According to DFT-PBEsol, YTi<sub>2</sub>S<sub>4</sub>I [P4/mmm] has a volume per atom of 24.6 Å³ per atom.

According to PET-OMat-S (machine-learned potential), KMgSb [P4/nmm] has a ΔH<sub>f</sub> of -0.58 eV atom⁻¹.

At the TPSS level, potassium tetrafluoropalladate(II) [P4/mmm] (remark: doubtful) shows a directionally averaged hole effective mass (harmonic mean) of 1.484 mₑ.

According to MACE-MPA-0 (machine-learned potential), Ag6AsPO8 [P23] has a volume per atom of 14.8 Å³ per atom.